Calculated properties

DFT-r2SCAN run on Ge2 Mg1 Se3 (P-3m1) finished: clamped-ion permittivity ε∞ computed with the r2SCAN functional = 16.88
r²SCAN+rVV10 run on Ti-Mn-Ga-Sn compound TiMn5Ga3Sn (Cm) finished: magnetic moment increase Δμ/μ under 1% tensile volumetric strain = 0.82 %
r²SCAN+U run on lutetium uranium fluoride (LuUF8) (P-42m) finished: V/N = 13 A^3/atom
DFT-PBE run on As2 O5 Si1 (P2_12_12) finished: V/N = 20 A^3/atom
DFT-r2SCAN run on Gd-Lu-Pd compound Gd2LuPd2 (R-3) finished: E_form = -0.7 eV atom⁻¹
DFT-r2SCAN run on nickel cobalt manganese telluride (NiCoMn2Te4) (P1) (remark: the magnetic order is undecided) finished: net spin moment = 0.6 μB/atom
r²SCAN+U+rVV10 run on chromium tantalum oxide (Cr2TaO6) (Pna2_1) finished: crystallographic density Dx = 6.82 g/cm^3, decomposition energy (negative if stable) = 6 meV atom⁻¹
r²SCAN+U+rVV10 run on Co2 O6 Te1 (C2/m) finished: E_form = -1.1 eV atom⁻¹
DFT-r2SCAN run on cadmium aluminum bismuth telluride (CdAlBiTe) (R3m) finished: net spin moment = 0.0 μB/atom
DFT-PBE run on Bi2O3 (Pnma) finished: net spin moment = 0.0 μB/atom
r²SCAN+rVV10 run on H2 Li2 Mn1 N2 (P-42_1m) finished: E_form = -0.6 eV atom⁻¹
r²SCAN+U run on LiNiO2 (P21/c) finished: maximum atomic magnetic moment μ_max = 0.99 Bohr magnetons, saturation magnetization = 0.00 T, energy gain of the FM state over the most stable alternative spin configuration = -3 meV per magnetic atom